First-principles data

## Sr0.5Ba0.5ZrO3/PbSn0.75Hf0.25O3, strained to BaSnO3 (001)
a dielectric-dependent hybrid + spin-orbit coupling results
band offset VBM(Ba0.5Sr0.5ZrO3) − VBM(PbHf0.25Sn0.75O3): -0.802 eV
calculated band gap of Sr0.5Ba0.5ZrO3: 5.492 eV
calculated band gap of PbSn0.75Hf0.25O3: 3.433 eV

## Ca0.5Ba0.5SnO3/Pb0.5Ba0.5HfO3, strained to Pb0.5Ba0.5HfO3 (001)
a dielectric-dependent hybrid + spin-orbit coupling results
band offset VBM(Ba0.5Ca0.5SnO3) − VBM(Ba0.5Pb0.5HfO3): -1.016 eV
calculated band gap of Ca0.5Ba0.5SnO3: 3.622 eV
calculated band gap of Pb0.5Ba0.5HfO3: 4.485 eV

## CdSe0.5S0.5/In0.5Al0.5As0.6875Sb0.3125, strained to GaSb (110)
HSE06 + spin-orbit coupling results
band offset VBM(CdS0.5Se0.5) − VBM(In0.5Al0.5As0.6875Sb0.3125): -1.154 eV
calculated band gap of CdSe0.5S0.5: 1.544 eV
calculated band gap of In0.5Al0.5As0.6875Sb0.3125: 0.806 eV

## Mg0.3125Cd0.125Zn0.5625O/Zn0.75Cd0.25O, strained to ZnO (0001)
HSE06 + spin-orbit coupling results
remark: this method failed a lab check: barrier for holes
band offset VBM(Mg0.3125Cd0.125Zn0.5625O) − VBM(Cd0.25Zn0.75O): -0.154 eV

## BaSn0.25Zr0.75O3/PbSnO3, strained to BaSn0.25Zr0.75O3 (001)
a dielectric-dependent hybrid + spin-orbit coupling results
band offset VBM(BaZr0.75Sn0.25O3) − VBM(PbSnO3): -0.748 eV
calculated band gap of BaSn0.25Zr0.75O3: 5.434 eV
calculated band gap of PbSnO3: 2.830 eV

## In0.3125Al0.6875N/In0.375Ga0.625N on In0.375Ga0.625N(0001)
HSE06 + spin-orbit coupling results
remark: this method failed a lab check: barrier for holes
band offset VBM(In0.3125Al0.6875N) − VBM(In0.375Ga0.625N): -0.349 eV

## SrTiO3/YScO3, strained to SrTiO3 (001)
a dielectric-dependent hybrid + spin-orbit coupling results
band offset VBM(SrTiO3) − VBM(YScO3): 0.315 eV
calculated band gap of SrTiO3: 3.447 eV
calculated band gap of YScO3: 6.835 eV

## NaNb0.5Ta0.5O3/Bi0.5La0.5InO3, strained to BaTiO3 (001)
a dielectric-dependent hybrid + spin-orbit coupling results
band offset VBM(NaTa0.5Nb0.5O3) − VBM(La0.5Bi0.5InO3): -0.573 eV
calculated band gap of NaNb0.5Ta0.5O3: 3.544 eV
calculated band gap of Bi0.5La0.5InO3: 4.018 eV